With optB88-vdW, we obtain for MgZr3 (space group Cmcm) an E_f of 0.06 eV per atom. With LDA, we obtain for chalcopyrite BeGeN2 an E_f of -0.98 eV per atom. Calculations on BGa4Sb5 (space group R3m) with optB86b-vdW (remark: doubtful: it includes the strain energy of another functional's geometry) yield an E_f of 0.08 eV per atom. Calculations on LaNbPt2Ta (space group I-4m2) with HSE06 yield an E_f of -0.52 eV per atom.